Calculated properties

When Zr4CuGe [I422, no. 97] is calculated with r2SCAN, the plasma frequency is 3.02 eV, the rms Fermi velocity is 2.34 ×10⁵ m/s, the resistivity times mean free path is 14.5 ×10⁻¹⁶ Ω m², the lowest plasma frequency is 2.64 eV, the highest plasma frequency is 3.68 eV and the resistivity times mean free path along best axis is 10.9 ×10⁻¹⁶ Ω m². When Fe2CuGa [I4/mmm, no. 139] is calculated with r2SCAN, the bulk modulus is 156 GPa. When LiAg2CeCl8 [P2/m] is calculated with r2SCAN+rVV10 shifted to the HSE06 gap, the refractive index at long wavelengths is 3.61, the electronic permittivity is 13.0, the refractive index at 589 nm is 1.72, the birefringence at long wavelengths is 3.153, the birefringence at 589 nm is 0.591 and the onset of direct absorption at 1 per μm is 0.33 eV. When Cs2O [P-3m1, no. 164] is calculated with r2SCAN+rVV10 shifted to the HSE06 gap, the refractive index at 589 nm (across c) is 2.15 and the refractive index at 589 nm (along c) is 2.16. When CaPd2O4 [I4_1/a, no. 88] is calculated with r2SCAN, the nearest neighbours (Pd–O) is 1.96 Å and the nearest neighbours (Ca–O) is 2.38 Å. When CaPt2Al4 [Pnma, no. 62] is calculated with r2SCAN, the absorption of a small sphere in water (400 to 700 nm) is 28 μm²/μm³ and the absorption of a small sphere in water (700 to 1350 nm) is 3.3 μm²/μm³. We ran r2SCAN on Sc2MnGa8 [P4/mmm, no. 123] and found that its electrons per atom (filled shells, Ga 4p) is 2.1 and its band centre from the Fermi level (filled shells, Ga 4p) is -3.85 eV. We ran r2SCAN+rVV10 on CrTeSe [P2_1/m, no. 11] and found that its electrons per atom (filled shells, Cr 3d) is 4.9, its band centre from the Fermi level (filled shells, Cr 3d) is -2.07 eV, its electrons per atom (filled shells, Te 5s) is 1.8, its band centre from the Fermi level (filled shells, Te 5s) is -10.98 eV, its electrons per atom (filled shells, Te 5p) is 4.2 and its band centre from the Fermi level (filled shells, Te 5p) is -2.58 eV. We ran r2SCAN+rVV10 on In2SiSe3 [P-1, no. 2] and found that its bulk modulus is 19 GPa. When Ba2LuAg5S6 [C2/m, no. 12] is calculated with r2SCAN, the electrons per atom (filled shells, Ag 4d) is 9.8, the band centre from the valence band top (filled shells, Ag 4d) is -3.63 eV, the electrons per atom (filled shells, Ba 5p) is 6.0, the band centre from the valence band top (filled shells, Ba 5p) is -12.70 eV, the electrons per atom (filled shells, Lu 5d) is 1.9 and the electrons per atom (filled shells, Lu 4f) is 14. When La2Pt3As [Fmmm] is calculated with r2SCAN, the plasma frequency is 1.84 eV, the rms Fermi velocity is 3.53 ×10⁵ m/s, the resistivity times mean free path is 55.3 ×10⁻¹⁶ Ω m², the lowest plasma frequency is 1.74 eV, the highest plasma frequency is 1.93 eV and the resistivity times mean free path along best axis is 48.5 ×10⁻¹⁶ Ω m². We ran r2SCAN+rVV10 on Sr3Ag2Sb3 [Cmcm, no. 63] and found that its states at the Fermi level is 0.28 per eV per atom. When MnPt2Ag [P4/mmm] is calculated with r2SCAN, the states at the Fermi level is 0.40 per eV per atom. We ran r2SCAN+U on Ra4CoRe2O12 [R-3m, no. 166] and found that its energy above hull is 0.0 meV/atom, its density is 9.14 g/cm³ and its formation energy with spin-orbit coupling is -2.480 eV/atom. When ZnVO(SeO3)2 [P2_1/c, no. 14] is calculated with r2SCAN+U, the electrons per atom (filled shells, O 2p) is 4.8 and the band centre from the valence band top (filled shells, O 2p) is -3.86 eV. We ran r2SCAN+U on Mn4OF6 [P4_2/nmc, no. 137] and found that its magnetic moment is 0.00 μB per atom. When alpha-WB [I4_1/amd, no. 141] is calculated with r2SCAN, the field gradient Vzz (W) is -4.22 ×10²¹ V/m², the field gradient's asymmetry (W) is 0.47, the field gradient Vzz (B) is -0.36 ×10²¹ V/m², the field gradient's asymmetry (B) is 0.05, the quadrupole coupling size (B) is 0.354 MHz and the highest NQR line (B) is 0.177 MHz. We ran r2SCAN+rVV10 shifted to the HSE06 gap on ordered BaTe0.75Se0.25 [Pmmm, no. 47] and found that its refractive index at long wavelengths is 2.30, its electronic permittivity is 5.30, its refractive index at 589 nm is 2.50, its birefringence at long wavelengths is 0.002, its birefringence at 589 nm is 0.005 and its onset of direct absorption at 1 per μm is 2.67 eV. We ran r2SCAN on KIrF6 [R-3] and found that its field gradient Vzz (K) is 1.06 ×10²¹ V/m², its field gradient's asymmetry (K) is 0.57, its quadrupole coupling size (K) is 1.55 MHz, its highest NQR line (K) is 0.815 MHz, its field gradient Vzz (F) is 17.9 ×10²¹ V/m² and its field gradient's asymmetry (F) is 0.40. When Sc2MgO [R-3m, no. 166] is calculated with r2SCAN, the interband ε2 (0.5 eV) is 41, the interband ε2 (0.75 eV) is 50, the interband ε2 (1 eV) is 28, the interband ε2 (1.25 eV) is 26, the interband ε2 (1.5 eV) is 17 and the interband ε2 (2 eV) is 15. We ran r2SCAN on Lu5Sn3 [P6_3/mcm, no. 193] and found that its reflectance (450 nm) is 51 %, its reflectance (550 nm) is 54 %, its reflectance (633 nm) is 53 % and its reflectance (650 nm) is 52 %. When TlAuBr6 [P-1, no. 2] is calculated with r2SCAN+rVV10, the mean Bader basin volume (Tl) is 21.7 Å³, the mean Bader basin volume (Au) is 23.9 Å³ and the mean Bader basin volume (Br) is 34.8 Å³. When Na2YMnSe4 [P2/m, no. 10] is calculated with r2SCAN, the nearest neighbours (Mn–Se) is 2.63 Å, the nearest neighbours (Y–Se) is 2.82 Å and the nearest neighbours (Na–Se) is 2.92 Å. We ran HSE06 on Bi3AlTe6 [Cmc2_1, no. 36] and found that its theoretical least direct gap is 0.97 eV, its theoretical band gap with spin-orbit coupling is 0.38 eV and its theoretical least direct gap with spin-orbit coupling is 0.55 eV. When Au3Zn2 [Fdd2, no. 43] is calculated with r2SCAN, the volume is 16.1 Å³ per atom. When CdFe(SO4)2 [C2/m, no. 12] is calculated with r2SCAN+U, the electron mass (along b) is 0.48 m_e, the electron mass (at 6° from [10−1]) is 0.55 m_e and the electron mass (at 3° from [101]) is 0.68 m_e. When Hf3TeBr7 [Cm, no. 8] is calculated with r2SCAN+rVV10, the electron mass (along b) is 0.99 m_e and the electron mass (at 6° from [10−1]) is 14 m_e. When HfFeRhSn [F-43m, no. 216] is calculated with r2SCAN, the states at the Fermi level is 0.36 per eV per atom. We ran r2SCAN+rVV10 on EuBrCl [Pnma] and found that its mean Bader basin volume (Eu) is 19.9 Å³, its mean Bader basin volume (Br) is 33.0 Å³ and its mean Bader basin volume (Cl) is 25.7 Å³. When WRu3 [Pmm2] is calculated with r2SCAN, the nearest neighbours (Ru–Ru) is 2.67 Å and the nearest neighbours (W–Ru) is 2.68 Å. When Ca2CeVO6 [P2_1/c, no. 14] is calculated with r2SCAN+U, the volume is 12.8 Å³ per atom. We ran r2SCAN on La2CuMnSe5 [Cmc2_1, no. 36] and found that its band centre from the Fermi level (filled shells, Mn 3d) is -3.20 eV, its electrons per atom (filled shells, Se 4p) is 4.7 and its band centre from the Fermi level (filled shells, Se 4p) is -2.74 eV.